* La3Sb2S in No. 70: r2SCAN+rVV10 electrons per atom (filled shells, La 5d) 2.0, electrons per atom (filled shells, La 4f) 0.2, band centre from the Fermi level (filled shells, La 4f) -2.01 eV, electrons per atom (filled shells, Sb 5s) 1.5, band centre from the Fermi level (filled shells, Sb 5s) -9.10 eV, electrons per atom (filled shells, Sb 5p) 3.7
* Bi3AsTe2 in C2/c: r2SCAN+rVV10 electrons per atom (filled shells, Bi 6s) 1.9, band centre from the Fermi level (filled shells, Bi 6s) -11.19 eV, electrons per atom (filled shells, Bi 6p) 2.8, band centre from the Fermi level (filled shells, Bi 6p) -3.44 eV, electrons per atom (filled shells, As 4s) 1.8, band centre from the Fermi level (filled shells, As 4s) -10.75 eV
* Rh3PdSn2 in Cmmm: r²SCAN electrons per atom (filled shells, Sn 5p) 2.5, band centre from the Fermi level (filled shells, Sn 5p) -4.35 eV
* La2AuGa3 in No. 69: r²SCAN electrons per atom (filled shells, La 5d) 2.0, band centre from the Fermi level (filled shells, La 5d) -2.09 eV, electrons per atom (filled shells, La 4f) 0.1, band centre from the Fermi level (filled shells, La 4f) -1.55 eV, electrons per atom (filled shells, Au 5d) 9.5, band centre from the Fermi level (filled shells, Au 5d) -4.94 eV
* C14H21NO3 in No. 4: r2SCAN+rVV10 electrons per atom (filled shells, N 2p) 4.0, band centre from the valence band top (filled shells, N 2p) -7.08 eV
* V4Si2N in No. 55: r²SCAN electrons per atom (filled shells, V 3d) 3.9, band centre from the Fermi level (filled shells, V 3d) -2.18 eV, electrons per atom (filled shells, Si 3p) 2.9, band centre from the Fermi level (filled shells, Si 3p) -3.85 eV, electrons per atom (filled shells, N 2p) 4.1, band centre from the Fermi level (filled shells, N 2p) -6.29 eV
* cadmium tellurate (CdTeO4) in No. 13: r²SCAN electrons per atom (filled shells, O 2p) 5.1, band centre from the valence band top (filled shells, O 2p) -2.62 eV
* PuBr2Cl5 in No. 12: r2SCAN+rVV10 electrons per atom (filled shells, Pu 6d) 2.4, electrons per atom (filled shells, Pu 5f) 5.0, band centre from the valence band top (filled shells, Pu 5f) -1.73 eV, electrons per atom (filled shells, Br 4p) 5.0, band centre from the valence band top (filled shells, Br 4p) -1.92 eV, electrons per atom (filled shells, Cl 3p) 5.1
* ZnRhSnS4 in No. 74: r²SCAN electrons per atom (filled shells, Zn 3d) 10, band centre from the Fermi level (filled shells, Zn 3d) -8.14 eV, electrons per atom (filled shells, Rh 4d) 7.9, band centre from the Fermi level (filled shells, Rh 4d) -3.30 eV, electrons per atom (filled shells, Sn 5s) 1.3, band centre from the Fermi level (filled shells, Sn 5s) -8.86 eV
* ZnGeTeO6 in No. 163: r²SCAN electrons per atom (filled shells, Te 5s) 0.7, band centre from the valence band top (filled shells, Te 5s) -9.57 eV, electrons per atom (filled shells, Te 5p) 1.2, band centre from the valence band top (filled shells, Te 5p) -5.26 eV, electrons per atom (filled shells, O 2p) 5.0, band centre from the valence band top (filled shells, O 2p) -2.55 eV
* SrAg3F12 in R-3c: r²SCAN electrons per atom (filled shells, Ag 4d) 8.8, band centre from the Fermi level (filled shells, Ag 4d) -3.14 eV, electrons per atom (filled shells, F 2p) 5.5, band centre from the Fermi level (filled shells, F 2p) -1.98 eV
* Sr3GeO5 in No. 130: r²SCAN electrons per atom (filled shells, Ge 4s) 0.5, band centre from the valence band top (filled shells, Ge 4s) -7.04 eV, electrons per atom (filled shells, Ge 4p) 1.0, band centre from the valence band top (filled shells, Ge 4p) -4.28 eV, electrons per atom (filled shells, O 2p) 5.2, band centre from the valence band top (filled shells, O 2p) -2.20 eV
* La2Au3Ga2 in No. 63: r²SCAN electrons per atom (filled shells, Ga 4s) 1.2, band centre from the Fermi level (filled shells, Ga 4s) -6.46 eV, electrons per atom (filled shells, Ga 4p) 2.2, band centre from the Fermi level (filled shells, Ga 4p) -3.06 eV
* Y2Ag3In in No. 69: r²SCAN electrons per atom (filled shells, In 5p) 2.7, band centre from the Fermi level (filled shells, In 5p) -2.13 eV
* Pb5TeO8 in No. 14: r²SCAN electrons per atom (filled shells, Pb 6s) 1.8, band centre from the valence band top (filled shells, Pb 6s) -5.74 eV, electrons per atom (filled shells, Pb 6p) 1.1, band centre from the valence band top (filled shells, Pb 6p) -2.74 eV, electrons per atom (filled shells, Te 5s) 0.7, band centre from the valence band top (filled shells, Te 5s) -9.67 eV
* HgCrPoO6 in No. 15: r²SCAN electrons per atom (filled shells, Hg 5d) 9.7, band centre from the valence band top (filled shells, Hg 5d) -5.68 eV, electrons per atom (filled shells, Cr 3d) 3.9, band centre from the valence band top (filled shells, Cr 3d) -4.58 eV, electrons per atom (filled shells, Po 6p) 1.6, band centre from the valence band top (filled shells, Po 6p) -4.86 eV
* Ba2Pd4AgBi3 in P-4m2: r2SCAN+rVV10 electrons per atom (filled shells, Bi 6s) 1.7, band centre from the Fermi level (filled shells, Bi 6s) -11.18 eV, electrons per atom (filled shells, Bi 6p) 3.8, band centre from the Fermi level (filled shells, Bi 6p) -2.82 eV
* CoGe13Si17P in No. 6: r²SCAN electrons per atom (filled shells, Si 3p) 2.7, band centre from the Fermi level (filled shells, Si 3p) -3.90 eV, electrons per atom (filled shells, P 3p) 3.6, band centre from the Fermi level (filled shells, P 3p) -3.98 eV
* C8H13NO3S in No. 4: r2SCAN+rVV10 electrons per atom (filled shells, C 2p) 2.9, band centre from the valence band top (filled shells, C 2p) -4.49 eV, electrons per atom (filled shells, H 1s) 0.7, band centre from the valence band top (filled shells, H 1s) -4.80 eV, electrons per atom (filled shells, O 2p) 4.6, band centre from the valence band top (filled shells, O 2p) -3.80 eV
* BaCoAs2 in No. 42: r²SCAN electrons per atom (filled shells, Ba 5p) 6.0, band centre from the Fermi level (filled shells, Ba 5p) -13.69 eV, electrons per atom (filled shells, Co 3d) 7.9, band centre from the Fermi level (filled shells, Co 3d) -2.18 eV, electrons per atom (filled shells, As 4s) 1.7, band centre from the Fermi level (filled shells, As 4s) -11.02 eV
* Mn3Ni9Ga4 in P4/mmm: r²SCAN electrons per atom (filled shells, Ga 4p) 2.8, band centre from the Fermi level (filled shells, Ga 4p) -4.13 eV
* Sr2Au4Ge3Si in No. 115: r²SCAN electrons per atom (filled shells, Au 5d) 9.6, band centre from the Fermi level (filled shells, Au 5d) -5.20 eV, electrons per atom (filled shells, Ge 4s) 1.7, band centre from the Fermi level (filled shells, Ge 4s) -8.56 eV, electrons per atom (filled shells, Ge 4p) 3.3, band centre from the Fermi level (filled shells, Ge 4p) -3.23 eV
* SbAs3 in No. 59: r²SCAN electrons per atom (filled shells, Sb 5s) 1.8, band centre from the Fermi level (filled shells, Sb 5s) -9.40 eV, electrons per atom (filled shells, Sb 5p) 2.9, band centre from the Fermi level (filled shells, Sb 5p) -3.88 eV, electrons per atom (filled shells, As 4s) 1.8, band centre from the Fermi level (filled shells, As 4s) -11.06 eV
* C7H3N2O6Rb in No. 15: r2SCAN+rVV10 electrons per atom (filled shells, N 2p) 1.8, band centre from the valence band top (filled shells, N 2p) -7.96 eV, electrons per atom (filled shells, H 1s) 0.6, band centre from the valence band top (filled shells, H 1s) -5.83 eV
* Ag2BiSbTe4 in P2/m: r2SCAN+rVV10 electrons per atom (filled shells, Ag 4d) 9.9, band centre from the Fermi level (filled shells, Ag 4d) -4.35 eV, electrons per atom (filled shells, Bi 6s) 2.0, band centre from the Fermi level (filled shells, Bi 6s) -11.13 eV, electrons per atom (filled shells, Bi 6p) 2.6, electrons per atom (filled shells, Sb 5s) 1.9
* La5ZnSe4 in No. 139: r2SCAN+rVV10 electrons per atom (filled shells, Se 4p) 4.4, band centre from the Fermi level (filled shells, Se 4p) -4.30 eV
* MnSb2O6 in P42/mnm: r2SCAN+U electrons per atom (filled shells, Mn 3d) 5.1, band centre from the valence band top (filled shells, Mn 3d) -2.25 eV, electrons per atom (filled shells, Sb 5s) 0.7, band centre from the valence band top (filled shells, Sb 5s) -10.02 eV, electrons per atom (filled shells, Sb 5p) 1.1, band centre from the valence band top (filled shells, Sb 5p) -6.55 eV
* Sr3PdGa2 in No. 62: r²SCAN electrons per atom (filled shells, Pd 4d) 9.5, band centre from the Fermi level (filled shells, Pd 4d) -3.17 eV, electrons per atom (filled shells, Ga 4s) 1.6, band centre from the Fermi level (filled shells, Ga 4s) -5.94 eV, electrons per atom (filled shells, Ga 4p) 2.9, band centre from the Fermi level (filled shells, Ga 4p) -1.31 eV
* Sm2Fe2O3Se2 in I4/mmm: r²SCAN electrons per atom (filled shells, Sm 5d) 1.3, band centre from the valence band top (filled shells, Sm 5d) -4.32 eV, electrons per atom (filled shells, Fe 3d) 6.4, band centre from the valence band top (filled shells, Fe 3d) -3.14 eV, electrons per atom (filled shells, O 2p) 4.9, band centre from the valence band top (filled shells, O 2p) -4.40 eV
* Sn2GeTe3 in No. 164: r2SCAN+rVV10 electrons per atom (filled shells, Te 5s) 1.8, band centre from the valence band top (filled shells, Te 5s) -11.89 eV, electrons per atom (filled shells, Te 5p) 4.2, band centre from the valence band top (filled shells, Te 5p) -3.46 eV
* Ti2Co3 in No. 139: r²SCAN electrons per atom (filled shells, Ti 3d) 3.0, band centre from the Fermi level (filled shells, Ti 3d) -2.37 eV, electrons per atom (filled shells, Co 3d) 7.8, band centre from the Fermi level (filled shells, Co 3d) -2.68 eV
* TiCoGa2 in No. 63: r²SCAN electrons per atom (filled shells, Ga 4p) 2.4, band centre from the Fermi level (filled shells, Ga 4p) -3.62 eV